clean GaN(10$\bar{1}$0) slab, Si atom (bonded to 3 H and N) of intact adsorbed SiH3(NiPr2), coverage 1.01 per nm² | r²SCAN+rVV10 (remark: at best metastable, as a reacted form is lower) | shortest Si-H bond distance: 1.46 Å | length of the longest silicon–hydrogen bond: 1.50 Å | bond length d(Si-N): 1.79 Å | Δz above the uppermost heavy atom of the adsorbate-free surface: 2.5 Å